{"compound": "the gas-phase dissociative electron attachment e⁻ + MoOCl → MoCl⁻ + O", "method": "B2GP-PLYP-D3(BJ)//ωB97X-D3(BJ)", "remark": "not checked against measurements; a ground state's spin is unsure", "thermochemical threshold energy at 0 K [eV]": 5.33}